DFT results

We ran RPBE//r²SCAN+rVV10 on a full inhibitor layer of hexamethyldisilazane (bound by SiMe3(NHSiMe3) → Si2C6H18N* + ½ H2) on clean tungsten (110) surface (lateral cell area 1.48 nm², 2.0 molecules per square nanometre) (remark: r2SCAN+rVV10 missed its lab check on layers' densities and losses; a molecule has in effect broken; other bonds change too) and found that its reaction energy for reinstating the most weakly bound molecule in the layer is 1.86 eV.